Calculated properties

According to r2SCAN+rVV10, Cu2HfO3 in P21/c has a volume of 12.9 Å³/atom.
At the r²SCAN level, a (21-34)-oriented Sc<sub>3</sub>VO<sub>6</sub> surface in R-3, No. 148 shows a surface energy of 1.40 J/m2.
According to r2SCAN+rVV10, Sn2NbTe6 in P1 has a magnetic moment of 0.00 μB/atom.
At the r²SCAN level, V<sub>2</sub>SF<sub>4</sub> in P4/nmm, No. 129 shows a volume of 14.9 Å³/atom.